First-principles data

crystal  theory  F-H distance (reacting bond in the second reactant) [Å]  F-H Mayer bond order (reacting bond in the second reactant)  Hirshfeld charge on the F in the second reactant [e]
the gas-phase oxidative addition Ru(C6H6) + HF → RuH(C6H6)F  ωB97X-D3(BJ)  0.93  0.97  -0.22